{"formula": "Mo1 O3", "case": "2D slab, biaxially strained in plane by +0.75%", "xc": "HSE06@PBE", "CBM depth below vacuum [eV]": 6.26}
{"formula": "CrPCl", "case": "sheet", "xc": "PBEsol", "remark": "doubtful", "CBM depth below vacuum [eV]": 5.40}
{"formula": "Sb2 Se2 Te1", "case": "2D slab, biaxially strained in plane by -1.5%", "xc": "PBE", "CBM depth below vacuum [eV]": 4.57}
{"formula": "BiSbTe3", "case": "sheet", "xc": "RPBE+D3", "CBM depth below vacuum [eV]": 4.29}
{"formula": "Mo1 Te2", "case": "2D slab, biaxially strained in plane by +0.5%", "xc": "MS2", "CBM depth below vacuum [eV]": 3.83}
{"formula": "GaTe", "case": "sheet, +1.5% biaxial strain in its plane", "xc": "PBE", "CBM depth below vacuum [eV]": 3.98}
{"formula": "Mo1 S1 Se3 Te2 W2", "case": "2D slab, biaxially strained in plane by -1.5%", "xc": "HSE06@PBE", "remark": "doubtful", "CBM depth below vacuum [eV]": 3.11}
{"formula": "ZrS2", "case": "sheet, +3% biaxial strain in its plane", "xc": "PBE", "CBM depth below vacuum [eV]": 5.87}